Within CHGNet 0.3.0 (machine-learned potential), LuMoO4Cl (P-1) is found to have an atomic volume of 17.3 Å³ per atom.
Within GGA-PBEsol, NiAgRuCu2Al5 (Cm) is found to have a density of states N(E) averaged over approximately E_F ± 0.4 eV of 0.354 states/eV per atom.
Ca3AuIn3Si2 (P-62m) was studied in r²SCAN, where its atomic volume equals 23.1 Å³ per atom.
The (110) surface of ThSe (Pm-3m) (15.3 Å film) was studied in r²SCAN, where its surface energy γ equals 1.09 J/m².
Within DFT-LDA, ScAlN2 (P-4m2) is found to have an atomic volume of 12.0 Å³ per atom.
Within r²SCAN+D3(BJ)+SOC, a neutral C interstitial in YRu2GeC (Cmcm) (30-atom cell) is found to have a density of states N(E) averaged over approximately E_F ± 0.4 eV of 0.458 states/eV per atom.
Within rev-vdW-DF2, PuOI (P4/nmm) is found to have a ΔE_f of -2.67 eV/atom.
HgZnCd3STe4 (P1) was studied in HSE, where its computed energy gap equals 1.34 eV.
BaNi3Zn2 (P6/mmm) was studied in WC, where its ΔE_f equals -0.14 eV/atom.
ScNiAl4 (P2_1/m) was studied in AM05 (remark: doubtful: it includes the strain energy of another functional's geometry), where its ΔE_f equals -0.50 eV/atom.
Within optPBE-vdW, the (001) surface of AuInTe2 (I-42m) (13.8 Å film) is found to have a computed energy gap of 1.26 eV.
Within r²SCAN, PtAg (R-3m) is found to have an atomic volume of 16.0 Å³ per atom.